First-principles data

Li2TiMoO6 (R3, No. 146), under biaxial strain of -1.5% in the (11-20) plane
functional: GGA-PBE
c: 13.56 Å
mass per unit volume: 4.148 g/cm3
avg. NN distance rNN: 1.860 Å
minimum first-shell coordination distance d_min of Mo: 1.799 Å
distance from molybdenum to the furthest atom in its first coordination sphere: 1.817 Å
perpendicular strain ε⊥ along the (11-20) normal: 0.976 %

LaSb2As3 (P-6m2, No. 187), under biaxial strain of -0.75% in the (10-10) plane
functional: r²SCAN
c: 10.62 Å
mass per unit volume: 6.397 g/cm3
avg. NN distance rNN: 2.933 Å
minimum first-shell coordination distance d_min of As: 2.893 Å
distance from arsenic to the furthest atom in its first coordination sphere: 3.069 Å
perpendicular strain ε⊥ along the (10-10) normal: 0.777 %